First-principles data

Formula, Space group, Case, Method, Remark, Result, lab value
HoIn₃, Pm3̄m, "calcium incorporated on the holmium sublattice, 1 out of 8", GGA-PBEsol, -, lattice constant a 4.566 Å; average nearest-neighbor distance at the 12-coordinate dopant site 3.239 Å; volume change per atom 0.383 %, -
ordered In₀.₅Ga₀.₂₅Al₀.₂₅N, Amm2, -, r²SCAN, -, lattice constant a 3.315 Å; lattice parameter b 6.632 Å; c-axis length 9.514 Å, -
Te₂SeO₇, -, "bismuth incorporated on the tellurium sublattice in a sheet, 1 out of 8", HSE, -, lattice constant a 4.912 Å; lattice parameter b 8.785 Å; distance between the outermost atomic planes 9.731 Å; average nearest-neighbor distance at the 5-coordinate dopant site 2.270 Å; relative variation of the area per atom 2.257 %, -
TiNiSnS₃, -, sheet, r²SCAN, -, lattice constant a 3.494 Å; lattice parameter b 9.645 Å; distance between the outermost atomic planes 5.701 Å, -
VPt₁₂Zn₃, P4/mmm, "nickel incorporated on the platinum sublattice (site 2 of 5), 8.33% Ni substitution", r²SCAN, -, lattice constant a 3.894 Å; c-axis length 15.26 Å; average nearest-neighbor distance at the 12-coordinate dopant site 2.679 Å; volume change per atom -2.018 %, -
strontium pyrovanadate, -, "(110) film, with a thickness of about 12 Å, orientation given in the ordered crystal's own axes", GGA-PBEsol, -, lattice constant a 4.985 Å; lattice parameter b 6.138 Å; mean nearest-neighbor separation 1.829 Å; distance between the outermost atomic planes 10.15 Å, -
Bi₂Te₂O, C2/m, -, rev-vdW-DF2, -, lattice constant a 7.065 Å; lattice parameter b 4.090 Å; c-axis length 9.837 Å; theoretical density 8.287 g/cm3; mean nearest-neighbor separation 2.830 Å; average bond length from O to its 6 closest atoms 2.716 Å, -
Ag₃In, Pmmn, -, r²SCAN, -, lattice constant a 4.770 Å; lattice parameter b 5.970 Å; c-axis length 5.166 Å; theoretical density 9.896 g/cm3; mean nearest-neighbor separation 2.936 Å; shortest interatomic contact 2.930 Å, -
Ag₂ZnCl₄, I4̄, -, r²SCAN, -, lattice constant a 5.713 Å, -
ordered Sr₀.₇Ca₀.₃, P1̄, -, r²SCAN, -, lattice constant a 5.866 Å; lattice parameter b 8.442 Å; c-axis length 11.17 Å; theoretical density 2.328 g/cm3; mean nearest-neighbor separation 4.150 Å; shortest interatomic contact 4.111 Å, -
PuSb, Fm-3m, -, GGA-PBEsol, -, lattice constant a 6.156 Å; theoretical density 10.42 g/cm3; mean nearest-neighbor separation 3.078 Å; shortest interatomic contact 3.078 Å, "a = 6.241 Å (fcc), density = 9.86 g/cm³ (fcc)"
ordered Cd₀.₅Hg₀.₅Te, I4̄2d, -, HSE, -, lattice constant a 6.561 Å; c-axis length 13.13 Å; theoretical density 6.675 g/cm3; mean nearest-neighbor separation 2.842 Å; shortest interatomic contact 2.842 Å, -
Ag₃Cu, R3̄m, -, r²SCAN, -, lattice constant a 2.847 Å; c-axis length 54.51 Å; theoretical density 10.08 g/cm3; mean nearest-neighbor separation 2.711 Å; shortest interatomic contact 2.462 Å, -
MgAg₆Bi, P6̄m2, -, r²SCAN, -, lattice constant a 6.075 Å; c-axis length 4.798 Å, -
Ge₁₅C, P1, -, r²SCAN, -, lattice constant a 3.924 Å; lattice parameter b 8.758 Å; c-axis length 10.37 Å, -
Th3P4-type zirconium(IV) nitride, -, "copper incorporated on the zirconium sublattice, 8.33% Cu substitution", r²SCAN, -, lattice constant a 6.772 Å; average nearest-neighbor distance at the 8-coordinate dopant site 2.377 Å; volume change per atom -0.199 %, -
cubic perovskite strontium metasilicate, -, "indium incorporated on the strontium sublattice, 1 out of 8", r²SCAN, -, lattice constant a 3.655 Å; average nearest-neighbor distance at the 12-coordinate dopant site 2.583 Å; volume change per atom -0.221 %, -
Fe₆PtPdNi₄, P4mm, "copper incorporated on the nickel sublattice (site 3 of 4), 12.5% Cu substitution", GGA-PBEsol, -, lattice constant a 2.567 Å; c-axis length 21.38 Å; average nearest-neighbor distance at the 12-coordinate dopant site 2.531 Å; volume change per atom 0.391 %, -
V₃Mn₄Ga, Pmmm, "mercury incorporated on the gallium sublattice, 1 out of 4", r²SCAN, doubtful, lattice constant a 3.086 Å; lattice parameter b 4.262 Å; c-axis length 8.505 Å; average nearest-neighbor distance at the 14-coordinate dopant site 2.854 Å; volume change per atom 3.041 %, -
BaMgAuZn, R3m, -, r²SCAN, -, lattice constant a 4.704 Å; c-axis length 17.16 Å, -
Cr₄AgZnS₈, F4̄3m, "vanadium incorporated on the chromium sublattice, 12.5% V substitution", GGA-PBEsol, -, lattice constant a 9.932 Å; average nearest-neighbor distance at the 6-coordinate dopant site 2.382 Å; volume change per atom 0.137 %, -
iron indium selenide, I4̄, -, r²SCAN, -, lattice constant a 5.830 Å; c-axis length 11.43 Å, -
CsCl-type LaTl, Pm-3m, -, r²SCAN, -, lattice constant a 3.978 Å; theoretical density 9.055 g/cm3; mean nearest-neighbor separation 3.445 Å; shortest interatomic contact 3.445 Å, a = 3.91 Å (CsCl type)
Ba₂IrPtGe, P4/nmm, "gallium incorporated on the germanium sublattice, 12.5% Ga substitution", r²SCAN, -, lattice constant a 4.350 Å; c-axis length 15.22 Å; average nearest-neighbor distance at the 4-coordinate dopant site 2.536 Å; volume change per atom 0.173 %, -